{"formula": "Al2Ti2O7", "sg": "#15", "case": "+0.75% uniaxial strain along [001]", "xc": "rigid-ion Morse (force field)", "strain energy per atom [meV atom⁻¹]": 0.321, "tension-positive uniaxial stress [GPa]": 1.186}
{"formula": "Cd6S2SeTe3", "sg": "#156", "case": "-1.6% biaxial strain in the (10-10) plane", "xc": "PET-MAD-S 1.6+D3(BJ) (machine-learned potential)", "strain energy per atom [meV atom⁻¹]": 3.050, "average in-plane stress (tensile positive) [GPa]": -1.008}
{"formula": "La3Rh4Ge4", "sg": "#71", "case": "+1.5% biaxial strain in the (001) plane", "xc": "PET-OMAD-S (machine-learned potential)", "strain energy per atom [meV atom⁻¹]": 3.229, "average in-plane stress (tensile positive) [GPa]": 1.712}
{"formula": "CSi5", "sg": "C222", "case": "+1.5% biaxial strain in the (010) plane", "xc": "PET-OMat-S (machine-learned potential)", "strain energy per atom [meV atom⁻¹]": 3.761, "average in-plane stress (tensile positive) [GPa]": 2.440}